DFT results

RbMgAsBrCl₅ in P1, triclinic; BEEF-vdW; ΔH_f -1.47 eV per atom
Ba₃Al₂MoO₉ in P3̄m1, trigonal, external pressure of 2 GPa; HSE06; (V − V_0)/V_0 -1.282 %
CoPd in P4/mmm, tetragonal; PBEsol+SOC (remark: not the ground state); net magnetic moment μ 0.00 μB/atom [observed: CoPd (phase not stated): saturation moment per atom = 1.16 μB]
Nb₅Pb in Cmmm, orthorhombic; HSE06 (remark: without LO-TO splitting); top zone-centre optical mode 236 cm⁻¹
KLaTl₂I₆ in R3, rhombohedral; r2SCAN; hole effective mass (harmonic mean over directions) 1.110 m_e
Pd₄PtAg₄ in I4/mmm, tetragonal, uniaxial ε_[001] = +2%, ε_⊥ = 0; EAM (force field); elastic strain energy 3.521 meV atom⁻¹; longitudinal stress in uniaxial tension (+) or compression (−) 3.520 GPa
Nb₅Fe in P4/mmm, tetragonal, (001) biaxial strain, ε = -0.8%; MACE-MPA-0 (machine-learned potential); wavenumber of the lowest-lying optical phonon at the Brillouin zone centre (negative if imaginary) 67.92 cm⁻¹
HfZrMo₂ in Fm3̄m, cubic, same cell size and shape as HfTaMo₂; PBEsol (remark: doubtful); λ_e-ph 1.822; 300 K electron mean free path 1.908 nm
Be₂Zn₂Se₃S in Cm, monoclinic; r2SCAN+D3(BJ) (remark: without LO-TO splitting); top zone-centre optical mode 536 cm⁻¹
CaLaZnTaO6 in Cm; PBEsol; ε(0) 60.5
AuCd-type NbPt; optB86b-vdW; wavenumber of the lowest-lying optical phonon at the Brillouin zone centre (negative if imaginary) 87.65 cm⁻¹
NbIrPb in F4̄3m, cubic; r2SCAN+SOC; cell volume per atom 20.8 A^3/atom
Rb2CdF2I2 in I4/mmm; PBEsol; calculated E_gap 2.51 eV
TaNb3As2P2 in Cm; PET-MAD-S 1.6 (machine-learned potential); ΔH_f -0.92 eV per atom
In₂GaTe₂Se in P3̄m1, trigonal, (112̄0) biaxial strain, ε = -1.5%; r2SCAN+SOC (remark: doubtful); density of states within about 0.2 eV of the Fermi energy 0.391 states/eV per atom
Y₅ScN₄ in C2/m, monoclinic; PET-OMat-S (machine-learned potential); G_VRH 46.11 GPa; E_Hill 118.5 GPa; highest zone-center phonon frequency of the computed cell 491.6 cm⁻¹; E_mix (ref. Sc₃N₂ and Y₃N₂, both P3̄m1) 37.91 meV atom⁻¹; Poisson's ratio from the Hill-averaged bulk and shear moduli 0.285; polycrystalline longitudinal elastic wave velocity v_l 5.475 km s⁻¹
TiSnPtSe₆ in P312, trigonal, external pressure of 6 GPa; r2SCAN+rVV10+SOC; calculated E_gap 0.00 eV
CdZn3Se3Te in Pmm2, +1.2% uniaxial strain along [010]; PBEsol; calculated smallest direct gap 0.763 eV
Al2SiTe in I-42d; PET-OMat-S (machine-learned potential); elastic tensor component C44 35.54 GPa; Poisson's ratio from the Hill-averaged bulk and shear moduli 0.276; polycrystalline longitudinal elastic wave velocity v_l 5.303 km s⁻¹; isotropic aggregate V_S 2.948 km s⁻¹; θ_D^el 326.1 K
Cu₂CrScO₄ in C2/m, monoclinic; r2SCAN (remark: doubtful); effective mass of electrons 1.37 m_e
BaScAl in P4/nmm, tetragonal; SevenNet-l3i5 (machine-learned potential) (remark: doubtful: it relaxed to a cell whose proportions differ from the given one's by over 8%); G_VRH 11.65 GPa; E_Hill 30.58 GPa; elastic tensor component C11 48.47 GPa; elastic tensor component C12 17.77 GPa; elastic tensor component C13 22.42 GPa; elastic tensor component C33 29.02 GPa
LaSnSbSe₆ in P312, trigonal; PBEsol; cell volume per atom 28.6 A^3/atom
TiRhP in F4̄3m, cubic; DD-RSH-CAM; calculated smallest direct gap 2.496 eV
Tl₃In₂Cl₂Br₃ in Cm, monoclinic; PBEsol; average high-frequency dielectric constant 5.724; orientationally averaged refractive index in the long-wavelength limit 2.393